Calculated properties

With the study of a defect (r2SCAN+rVV10, against HSE06's band edges), we obtain for Na replacing Cd (NaCd) in AgCuCdSiTe₄ (I-4) a mid-gap defect formation energy in the most favourable chemical-potential limit of 0.23 eV.
With the study of a defect (r2SCAN, against HSE06's band edges, with one trapped carrier's self-interaction removed), we obtain for B replacing C (BC) in 3C-SiC a mid-gap defect formation energy in the most favourable chemical-potential limit of 1.88 eV.
Calculations on interstitial Na in Cu2ZnGeTe4 (I-4) with the study of a defect (r2SCAN, against HSE06's band edges) yield a mid-gap defect formation energy in the most favourable chemical-potential limit of 1.34 eV and a formation energy of the interstitial with the Fermi level at midgap, referenced to the pure element of -0.51 eV.
With the study of a defect (r2SCAN, against HSE06's band edges), we obtain for Ru on Bi's site in Bi24V2O41 (P222) a mid-gap defect formation energy in the most favourable chemical-potential limit of 0.54 eV.
With the study of a defect (r2SCAN, against HSE06's band edges), we obtain for interstitial Al in Hf7SiO16 (P1) a mid-gap defect formation energy in the most favourable chemical-potential limit of -0.34 eV and a formation energy of the interstitial with the Fermi level at midgap, referenced to the pure element of -1.64 eV.
Calculations on an interstitial Li atom (Liᵢ) in Mg₃BN₃ (P4/mmm) with the study of a defect (r2SCAN, against HSE06's band edges) yield a mid-gap defect formation energy in the most favourable chemical-potential limit of 1.81 eV and a formation energy of the interstitial with the Fermi level at midgap, referenced to the pure element of 1.50 eV.
Calculations on an interstitial Al atom (Alᵢ) in Ag₂GeO₃ (P2₁2₁2₁) with the study of a defect (r2SCAN, against HSE06's band edges) yield a mid-gap defect formation energy in the most favourable chemical-potential limit of 3.74 eV and a formation energy of the interstitial with the Fermi level at midgap, referenced to the pure element of -4.17 eV.
Calculations on Lu on Ta's site in M-type LuTaO4 (C2/c) with the study of a defect (r2SCAN, against HSE06's band edges, with one trapped carrier's self-interaction removed) yield a mid-gap defect formation energy in the most favourable chemical-potential limit of 0.27 eV.
With the study of a defect (r2SCAN+rVV10, against HSE06's band edges), we obtain for vanadium replacing Si in CdI2-type SiS₂ (P-3m1) a mid-gap defect formation energy in the most favourable chemical-potential limit of 0.62 eV.
With the study of a defect (r2SCAN, against HSE06's band edges), we obtain for Ni on Cu's site in Cu2ZnGeTeS3 (Cm) a mid-gap defect formation energy in the most favourable chemical-potential limit of 0.59 eV.
Calculations on Sc replacing vanadium (Sc_V) in ilmenite-type CuVO₃ (R-3) with the study of a defect (r2SCAN, against HSE06's band edges) yield a mid-gap defect formation energy in the most favourable chemical-potential limit of 1.65 eV.
Calculations on As replacing Se (AsSe) in MgZn₃Se₄ (P-43m) with the study of a defect (r2SCAN, against HSE06's band edges) yield a mid-gap defect formation energy in the most favourable chemical-potential limit of 0.82 eV.
With the study of a defect (r2SCAN, against HSE06's band edges), we obtain for an interstitial Cl atom (Clᵢ) in CuHg₂BSe₄ (I-4) a mid-gap defect formation energy in the most favourable chemical-potential limit of 1.90 eV and a formation energy of the interstitial with the Fermi level at midgap, referenced to the pure element of 0.52 eV.
With the study of a defect (r2SCAN, against HSE06's band edges, with one trapped carrier's self-interaction removed), we obtain for Mg replacing In (MgIn) in InGa₃N₄ (Cm) a mid-gap defect formation energy in the most favourable chemical-potential limit of 0.46 eV.
With the study of a defect (r2SCAN, against HSE06's band edges), we obtain for Al on Sn's site in Cd2SnSiP4 (I-4) a mid-gap defect formation energy in the most favourable chemical-potential limit of 0.10 eV.
With the study of a defect (r2SCAN, against HSE06's band edges), we obtain for Ti replacing Zr (TiZr) in ZrOSe (P2₁3) a mid-gap defect formation energy in the most favourable chemical-potential limit of 0.91 eV.
With the study of a defect (r2SCAN, against HSE06's band edges), we obtain for Bi replacing S (BiS) in AgBS₂ (I-42d) a mid-gap defect formation energy in the most favourable chemical-potential limit of 3.24 eV.
With the study of a defect (r2SCAN, against HSE06's band edges), we obtain for an interstitial Ag atom (Agᵢ) in Sn₃GeO₈ (Immm) a mid-gap defect formation energy in the most favourable chemical-potential limit of 3.62 eV and a formation energy of the interstitial with the Fermi level at midgap, referenced to the pure element of 3.62 eV.
With the study of a defect (r2SCAN, against HSE06's band edges), we obtain for an interstitial Cu atom (Cuᵢ) in Sr₄HfO₆ (R-3c) a mid-gap defect formation energy in the most favourable chemical-potential limit of 2.38 eV and a formation energy of the interstitial with the Fermi level at midgap, referenced to the pure element of 2.38 eV.
Calculations on Ag replacing Ge (AgGe) in Ge₄SeS₃ (P-1) with the study of a defect (r2SCAN+rVV10, against HSE06's band edges) yield a mid-gap defect formation energy in the most favourable chemical-potential limit of 0.14 eV.
With the study of a defect (r2SCAN, against HSE06's band edges), we obtain for an interstitial Cl atom (Clᵢ) in orthorhombic Y₂TiO₅ (Pnma) a mid-gap defect formation energy in the most favourable chemical-potential limit of 1.51 eV and a formation energy of the interstitial with the Fermi level at midgap, referenced to the pure element of 0.31 eV.
With the study of a defect (r2SCAN, against HSE06's band edges, with one trapped carrier's self-interaction removed), we obtain for an interstitial H atom (Hᵢ) in alpha-Mg₂C₃ a mid-gap defect formation energy in the most favourable chemical-potential limit of 1.53 eV.
Calculations on an interstitial Li atom (Liᵢ) in TaNbO₄ (C2/m) with the study of a defect (r2SCAN, against HSE06's band edges) yield a mid-gap defect formation energy in the most favourable chemical-potential limit of 1.55 eV and a formation energy of the interstitial with the Fermi level at midgap, referenced to the pure element of -0.56 eV.
Calculations on an interstitial Na atom (Naᵢ) in ε-Bi₂O₃ with the study of a defect (r2SCAN, against HSE06's band edges, with one trapped carrier's self-interaction removed) yield a mid-gap defect formation energy in the most favourable chemical-potential limit of 0.76 eV and a formation energy of the interstitial with the Fermi level at midgap, referenced to the pure element of -0.89 eV.
Calculations on an interstitial Zn atom (Znᵢ) in stannite Cu₂HgSnS₄ with the study of a defect (r2SCAN, against HSE06's band edges) yield a mid-gap defect formation energy in the most favourable chemical-potential limit of 1.98 eV and a formation energy of the interstitial with the Fermi level at midgap, referenced to the pure element of 0.49 eV.
With the study of a defect (r2SCAN, against HSE06's band edges), we obtain for vanadium replacing Ge in Ag₆GeO₄(SO₄) (I4₁/amd) a mid-gap defect formation energy in the most favourable chemical-potential limit of 0.25 eV and a formation energy of the defect on its preferred site (Fermi level at midgap, most favourable chemical potentials) of 0.25 eV.
Calculations on an interstitial S atom (Sᵢ) in CdZnSi₂P₄ (I-4) with the study of a defect (r2SCAN, against HSE06's band edges) yield a mid-gap defect formation energy in the most favourable chemical-potential limit of 2.78 eV and a formation energy of the interstitial with the Fermi level at midgap, referenced to the pure element of 1.82 eV.
With the study of a defect (r2SCAN+rVV10, against HSE06's band edges), we obtain for an interstitial H atom (Hᵢ) in Ce₃Pt₃Sb₄ (I-43d) a mid-gap defect formation energy in the most favourable chemical-potential limit of 1.00 eV.
With the study of a defect (r2SCAN, against HSE06's band edges), we obtain for an interstitial H atom (Hᵢ) in In₄GeS₄ (Pa-3) a mid-gap defect formation energy in the most favourable chemical-potential limit of 0.68 eV.
Calculations on Ti on Zr's site in monoclinic ZrO2 (P21/c) with the study of a defect (r2SCAN, against HSE06's band edges) yield a mid-gap defect formation energy in the most favourable chemical-potential limit of 0.60 eV.
With the study of a defect (r2SCAN, against HSE06's band edges), we obtain for Bi replacing Sn (BiSn) in Be₂SnGeAs₄ (I-4) a mid-gap defect formation energy in the most favourable chemical-potential limit of 1.20 eV and a formation energy of the defect on its preferred site (Fermi level at midgap, most favourable chemical potentials) of 1.20 eV.
With the study of a defect (r2SCAN, against HSE06's band edges), we obtain for Os replacing B (OsB) in c-BP a mid-gap defect formation energy in the most favourable chemical-potential limit of 3.69 eV.